| Compound | Space group | System | Method | Remark | Result |
|---|---|---|---|---|---|
| a regular O atom near the interface of amorphous Al2O3 on SnO(001) | - | 3.8 Å into the amorphous Al2O3 from interface 2, total charge +1, reaction: O-H → H on another O, sought towards the channel's middle | HISS + transition-state theory with a kT/h prefactor | one path at one site in one model; an end point may not be fully relaxed; not checked against measurements | common logarithm of the forward rate coefficient in s⁻¹, with zero-point correction, at 125 °C 1.6; common logarithm of the forward rate coefficient in s⁻¹, with zero-point correction, at 400 °C 6.4 |
| h-BN | P63/mmc | interstitial H, net spin 1 μB at charge 0 and 0 μB at charge -1 | DD-r2SCAN | one charge is never the lowest (negative U) | ε(0/-) − E_v 3.09 eV; E_c − ε(0/-) 3.65 eV |
| all-amorphous Al2O3-on-InGaZnO4 stack | - | Zn atom (bonded to 4 O at 1.83 to 2.08 Å; 4.0 Å from the defect's centre; 2.4 Å into the amorphous InGaZnO4 from the interface) at C on O's site with added H (charge +7; 4.6 Å into the amorphous InGaZnO4 from the interface) in a stack | PBEsol ΔSCF on HSE06 geometries | atoms' shifts narrowly missed their lab check; one small model of the interface; includes a wider rearrangement of the stack; an unsure alignment; atoms move off their sites | defect-induced shift in the Zn 2p binding energy of the same atom 1.05 eV; initial-state contribution to the Zn 2p core-level shift relative to the same atom without the defect 1.10 eV; final-state contribution to the Zn 2p core-level shift relative to the same atom without the defect -0.05 eV |
| bare (010) β-Ga2O3 | - | O atom (bonded to H and C; donating an H bond to O) of intact adsorbed acetic acid, at a coverage of 0.73/nm² | PBEsol ΔSCF on r2SCAN+rVV10 geometries | its lab check passed, but had no case like this; the surface is metastable, as it has a lower form; at best metastable, as a reacted form is lower; a bond of the surface opens | binding energy E_b of the oxygen 1s level with respect to the vacuum level of the surface without adsorbates (calibrated to one measured line) 537.53 eV; O 1s core-level shift with respect to the substrate line 1.11 eV |
| OsAl | Pm-3m | interstitial Ar, under 1 bar of Ar, if no compound forms | r2SCAN+rVV10 on rescaled r2SCAN geometries | not checked against measurements; the small cell strains the interstitial, raising its energy | log10 of the argon solubility (atoms per host atom) at 100 °C -174.4; log10 of the argon solubility (atoms per host atom) at 400 °C -99.5; log10 of the argon solubility (atoms per host atom) at 800 °C -64.7 |
| α-cristobalite SiO2(101) with 4.9 Q3 silanols (single Si-OH) per nm² | - | reaction O-SiMe2Cl* + O3 → O-SiMeCl(OOOMe)* (oxidant's insertion; following O-H* + SiMe2Cl2 → O-SiMe2Cl* + HCl; the grafted Si is bonded to one O of the surface), 1.63 nm² simulation cell | transition-state theory on RPBE//r2SCAN+rVV10 | not checked against measurements; one determinant describes ozone poorly | log10 r (r in s⁻¹ per free site), from the gas phase at 1 Torr and 100 °C -18.8; log10 r (r in s⁻¹ per free site), from the gas phase at 1 Torr and 200 °C -14.6; log10 r (r in s⁻¹ per free site), from the gas phase at 1 Torr and 300 °C -11.8; log10 r (r in s⁻¹ per free site), from the gas phase at 1 Torr and 400 °C -9.8 |
| In-doped 3C-SiC (F-43m) with 3.7% of the C sites substituted (1.8×10²¹ cm⁻³) | - | periodically repeated neutral dopants, lattice constants fixed at the undoped r2SCAN values, no SOC | HSE06 on r2SCAN geometries | not checked against measurements; one dopant per cell can't show mixed charge states; dopant states pin the Fermi level, so the carrier count is an estimate | ratio of free-electron concentration to dopant concentration 0.05 |
| polar o-ZrO2 with 6.25% of the cations replaced by Ga and 1.56% of the O sites left vacant as compensation | - | Zr30Ga2O63 SQS (one configuration), (001) film strained biaxially by -1%, collective polarization reversal, anions crossing the cation planes, Pbcm-mediated | r²SCAN | not checked against measurements | polarization switching barrier 131.8 meV per formula unit; reaction energy of polarization switching, E_final − E_initial, without dopant rearrangement 10.5 meV per formula unit; P_s = ΔP/2 along the c axis 71.7 μC cm⁻² |
| bare Pd(111) | - | surface Pd atom (bonded to 9 Pd, and to C of the adsorbate; 0.1 Å above the adsorbate-free surface's top heavy atom; one of 2 alike) beside intact adsorbed aniline, coverage 0.95 per nm² | PBEsol ΔSCF on r2SCAN+rVV10 geometries | its lab check passed, but had no case like this | E_B(Pd 3d5/2) (E_F = 0, calibrated to one experimental line) 335.40 eV; Pd 3d5/2 core-level shift with respect to the substrate line 0.31 eV |
| amorphous indium gallium zinc oxide with an atomic ratio of In:Ga:Zn = 1:4:1 | - | In atom (bonded to 4 O; 3.34 Å from the defect) at an O vacancy (charge 0; the missing O was bonded to 3 Ga; nearest metals Ga at 2.2 Å, Ga at 2.3 Å, Ga at 2.3 Å, Zn at 2.8 Å and Ga at 3.1 Å) | HSE06 on r2SCAN geometries | such values missed their lab check, which had only other elements; a learned potential made the glass; includes a lasting rearrangement of the glass | ¹¹⁵In nuclear quadrupole coupling constant (C_Q) -143 MHz |
| the gas-phase addition RuOF4 + H2S → Ru(OH)(SH)F4 | - | - | ωB97X-D3(BJ) | spin-contaminated | entropy change from separated reactants to the transition state on the singlet potential energy surface at 298 K and 1 bar -142.7 J/(mol K); zero-point energy correction to the activation enthalpy from separated reactants (singlet pathway) -1.4 kJ mol⁻¹ |
| the reaction SiH2F2* → SiHF2* + H* on Rh(211) | - | - | optB88-vdW//rev-vdW-DF2 | the same calculation in rev-vdW-DF2 missed its lab check; it probably has a faster way to split; no saddle, as the path falls straight to the products; a reactant or product has no intact minimum; further bonds break past the saddle | peak energy of the proposed reaction pathway with respect to the gaseous reactant -1.80 eV |
| bare Mo(110) | - | one impact of a neutral 50 eV Ar atom, incident along the normal, on a line that passes 1.56 Å from Mo at the top and 1.68 Å from Mo at the top, slab at 0 K, depths below the host's highest atom, negative above it | r2SCAN molecular dynamics | one trajectory, not a mean | projectile depth at 0.8 fs -3.92 Å; projectile depth at 5 fs -3.27 Å; projectile depth at 9.2 fs -2.62 Å; projectile depth at 13.4 fs -1.97 Å; projectile depth at 17.7 fs -1.32 Å; projectile depth at 22.4 fs -0.68 Å |
| outward diffusion of O at the Ru(10-11) surface | - | the most weakly bound atom of an adsorbed layer of 4.5 O atoms/nm² (3 per cell), with the others left on the surface, from its most stable site 2.15 to 4.3 Å deep to that up to 2.15 Å deep | rev-vdW-DF2 + harmonic transition-state theory | not checked against measurements | log₁₀ rate constant (s⁻¹) at 200 °C -2.3; log₁₀ rate constant (s⁻¹) at 300 °C 0.4; log₁₀ rate constant (s⁻¹) at 400 °C 2.3 |
| [Rh(H2O)6]³⁺(aq) + C6H4N3⁻(aq) ⇌ [Rh(C6H5N3)(OH)(H2O)4]²⁺(aq) + H2O | - | ligand, in any protonation state: benzotriazole | r2SCAN-D4/SMD//B3LYP-D4 with no outer waters | the same calculation in ωB97M-V/SMD missed its lab check; the method's mean absolute error on like measurements is 10.1 log units | log10 of the association constant at 25 °C 25.8 |
| a-In-Sb-O (In:Sb = 5:1) containing an H_i defect | - | - | HSE | a learned potential made the glass; probably too shallow; leaves out levels buried in the valence band | standard deviation over sites of the occupied Kohn-Sham level of H, charge -1 0.18 eV |
| amorphous indium gallium zinc oxide with an atomic ratio of In:Ga:Zn = 10:1:1 | - | O atom (bonded to 3 In and 1 Zn; 2.81 Å from the defect) at an O vacancy holding one H (charge +1; as H on metal; the missing O was bonded to 3 In and 1 Ga; nearest metals Ga at 1.8 Å, In at 2.2 Å, In at 2.5 Å, In at 2.8 Å and In at 3.6 Å) | r²SCAN | such values missed their lab check; a learned potential made the glass; the structure isn't a minimum in HSE06 | C_Q(¹⁷O) 1.28 MHz; EFG tensor asymmetry 0.83 |
| zinc-blende GaAs | F-43m | Be on Ga's site next to Si on Ga's site, charge 0, Cs symmetry, local vibrational mode: the 6th highest of 6 | r²SCAN | - | Δω_harm (²⁸Si→³⁰Si at defect Si) -9.8 cm⁻¹ |
| bixbyite In2O3 | Ia-3 | Co on In's site, S6-symmetric In site, charge +1, 1 unpaired electron, no free-carrier scattering | HSE06 (partly with r2SCAN force constants) + T-matrix and Boltzmann transport | the same calculation in r2SCAN missed its lab check on dopants that give free carriers; the defect's scattering is probably a little low; leaves out scattering by the defect's spin or reorientation; the change in the bonds probably reaches beyond the atoms calculated | κ_lat(300 K) at a defect concentration of 1×10¹⁷ cm⁻³ 12.8 W/(m K); κ_lat(300 K) at a defect concentration of 1×10¹⁸ cm⁻³ 12.7 W/(m K); phonon thermal conductivity at room temperature and a defect density of 1 × 10¹⁹ cm⁻³ 12.7 W/(m K); phonon thermal conductivity at room temperature and a defect density of 1 × 10²⁰ cm⁻³ 12.0 W/(m K); phonon thermal conductivity at room temperature and a defect density of 1 × 10²¹ cm⁻³ 9.10 W/(m K) |
| amorphous indium-zinc oxide (2:1 In:Zn) | - | O atom (bonded to 2 In and 2 Zn; 4.00 Å from the defect) at an O vacancy (charge 0; the missing O was bonded to 1 In and 2 Zn; nearest metals Zn at 1.7 Å, In at 1.8 Å, Zn at 2.4 Å, In at 3.5 Å and In at 3.5 Å) | r²SCAN | not checked against measurements; a learned potential made the glass; includes a lasting rearrangement of the glass; with the core hole its sign may differ | initial-state contribution to the O 1s binding energy shift from the average over O atoms in the defect-free film 0.15 eV; initial-state oxygen 1s core-electron binding energy minus that of the same atom without the defect 0.13 eV |
| NbAl3 | I4/mmm | interstitial P, under 1 bar of P2, if no compound forms | r²SCAN | not checked against measurements | log10 of the phosphorus solubility (atoms per host atom) at 100 °C -48.1; log10 of the phosphorus solubility (atoms per host atom) at 400 °C -28.7; log10 of the phosphorus solubility (atoms per host atom) at 800 °C -19.6 |
| reaction [HfCl2(H2O)5]²⁺(aq) + Cl⁻(aq) ⇌ [HfCl3(H2O)4]⁺(aq) + H2O | - | - | PBE0-D3(BJ)/SMD//B3LYP-D4 with no outer waters | the same calculation in ωB97M-V/SMD missed its lab check; the method's mean absolute error on like measurements is 10.0 log units | log10 of the association constant at 25 °C 10.6 |
| an In vacancy near the interface of pseudomorphic In0.5Ga0.5As on InP(001) | - | 5.1 Å into the In0.5Ga0.5As from interface 1, at a site bonded to 4 As | TASK | one site in one model; a metastable level in HSE06; the defect moves or rebonds away from this site; not converged with the cell's size; the same calculation in HSE06 missed its lab check | +1/0 trap level above the In0.5Ga0.5As valence band edge 0.74 eV |
| [CrO2(C4H5O6)(OH)] in aqueous solution | - | tetrahedral, singlet, ligand bound by 1 alcohol O, protonated at alcohol O and carboxyl O ×2; ligand, in any protonation state: L-tartrate | B3LYP-D4/C-PCM with no outer waters | - | d(Cr–O, ligand alcohol) 1.745 Å; chromium–oxo bond distance 1.567 Å; length of the Cr–O(H) bond 1.748 Å |